First-principles data

With DFT-PBE, we obtain for DyPdSn (space group P-62m) (remark: 4f moments left out) a net magnetization of 0.00 μB per atom.